Q: What does r²SCAN give for N1 S3 Sc4 (space group Cmmm, orthorhombic)?
A: The enthalpy of formation is -2.1 eV per atom.